polar-face SiO2/4H-SiC structure with one Si atom near the interface replaced by N, SiO2 on carbon-face (000-1) 4H-SiC, site in the SiC 0.6 Å away from interface 2, with 4 nearest-neighbour C; HSE06 (remark: one site in one model; one charge is only metastable; includes a wider rearrangement of the stack; its depth differs with its charge; this method missed its lab check; includes rebonding); optical charge-transition level from charge +2 to +1, relative to the 4H-SiC VBM 1.15 eV; reorganisation energy released in charge state +1 after vertical charge transition from +2 1.89 eV; 1D configuration coordinate offset ΔQ, charge states +2/+1 16.3 amu^½ Å